crystal & symmetry & system & method & remark & result & measured \\
\hline
tetragonal Rh₂PdAl & P4/mmm, tetragonal & - & HSE06 & - & B0 223 GPa & - \\
trigonal ZrNiAuAl & P-3m1, trigonal & - & EAM (force field) & without LO-TO splitting & top zone-centre optical mode 264 cm-1 & - \\
tetragonal YGaV₂O₈ & I-4, tetragonal & - & PBEsol & - & enthalpy of formation -2.5 eV/atom & - \\
tetragonal Mo₃In & P4/mmm, tetragonal & - & PET-MAD-S 1.6 (machine-learned potential) & doubtful: it relaxed to a cell whose proportions differ from the given one's by over 8% & enthalpy of formation 0.3 eV/atom & - \\
tetragonal ordered SrScIn₀.₇₅Ga₀.₂₅ & I4mm, tetragonal & -2% uniaxial deformation along [110] & PBEsol & - & volume 30 A^3/atom & - \\
orthorhombic ordered Sn₀.₅Si₀.₁₂₅Ge₀.₃₇₅ & Pmm2, orthorhombic & +2.25% shear deformation between [001] and [100] & r2SCAN & - & ⟨dNN⟩ 2.604 Å; smallest first-neighbour distance of tin 2.645 Å; longest Sn–neighbour distance in the first coordination sphere 2.789 Å & - \\
trigonal MgBeZnSe₃ & P3m1, trigonal & +1.2% shear deformation between [1-100] and [0001] & N12 & - & average electronic part of the relative permittivity 5.830; directionally averaged long-wavelength refractive index 2.414 & - \\
cubic RuGaGe & F-43m, cubic & - & r2SCAN & - & ρ 8.078 g/cm^3; ⟨dNN⟩ 2.533 Å; unit cell dimension a 5.849 Å; mean bond length between the Ru site and its 8 nearest neighbours 2.533 Å & - \\
tetragonal Sr₄CdS₅ & I4/mmm, tetragonal & - & r2SCANh & - & volume 26 A^3/atom & - \\
CsRb2InBr2Cl2 & P2/m & - & r2SCAN & - & calculated energy band gap 3.7 eV & - \\
SiC & Cmmm & +1.6% biaxial strain in the (001) plane & rev-vdW-DF2 & - & calculated energy band gap 0.0 eV & unstrained SiC (6H, P63mc): band gap 3.0 eV (indirect) \\
AlIn3AsSb3 & Cm & - & PBEsol & - & isotropic shear modulus μ (Hill approximation) 23.74 GPa; Hill Young's modulus EH 61.16 GPa; frequency of the highest optical mode at Γ in the computed cell 318.1 cm-1; E_mix (ref. In₄AsSb₃ and Al₄AsSb₃, both I-42m) 2.320 meV atom⁻¹; ν (Hill average) 0.288; Vickers hardness HV from an empirical formula 3.585 GPa & - \\